When B₇P₄Sb₃ [R3m] is calculated with optB88-vdW, the energy of formation is 0.05 eV/atom. We ran HSE06 on A15 Nb₃Pt and found that its energy of formation is -0.51 eV/atom. We ran PET-OMat-S (machine-learned potential) on AlC₂Zr₅ [P6̄m2] and found that its energy of formation is -0.58 eV/atom. When AlAsO₄ [C2] is calculated with PBEsol, the energy of formation is -1.86 eV/atom. When AlAsO4 (P3121) is measured, the formation enthalpy is -1431.1 kJ/mol (298.15 K). We ran AM05 on Pd₂RuV [P4/mmm] and found that its energy of formation is -0.14 eV/atom. When NbSi₄Ta₂W₂ [C2/m] is calculated with PET-OMAD-S (machine-learned potential), the energy of formation is -0.30 eV/atom. When HfInN₄Zr₄ [Cm] is calculated with LDA (remark: doubtful: it includes the strain energy of another functional's geometry), the energy of formation is -1.32 eV/atom. We ran HSE06 on SeSn₃Te₄Zn₂ [R3m] (remark: doubtful: it includes the strain energy of another functional's geometry) and found that its energy of formation is -0.28 eV/atom. We ran WC on Ba₂OPb₂Sb₂ [I4/mmm] (remark: doubtful: it includes the strain energy of another functional's geometry) and found that its energy of formation is -0.95 eV/atom. When As₄CdGe₂Mg [P1] is calculated with SevenNet-l3i5+D3(BJ) (machine-learned potential), the energy of formation is -0.14 eV/atom. We ran PET-OMat-S (machine-learned potential) on TiNi2Pt [P4/mmm] and found that its energy of formation is -0.65 eV/atom. When BaCa₂Sn₄SrZn₄ [C2/m] is calculated with LDA (remark: doubtful: it relaxed to a cell whose proportions differ from the given one's by over 8%), the energy of formation is -0.55 eV/atom.